Calculations on ZrSiC2 in P6_3mc, #186 with GLLB-SC yield a theoretical minimum direct band gap of 1.865 eV.